[Boltzmann equation in r2SCAN] AlSi3C3N (P3m1), temperature: 300: mean lattice thermal conductivity in r2SCAN at 300 K = 306.7 W/(m K), lattice thermal conductivity in its worst direction at 300 K by the Boltzmann equation in r2SCAN = 225.91 W/(m K), ratio of the best direction's lattice thermal conductivity to the worst's at 300 K by the Boltzmann equation in r2SCAN = 1.54, mean width of the phonons, as a share of their frequency, at 300 K by the Boltzmann equation in r2SCAN = 0.15 %, share of the lattice thermal conductivity that is tunnelling between modes at 300 K by the Boltzmann equation in r2SCAN = 0.04 %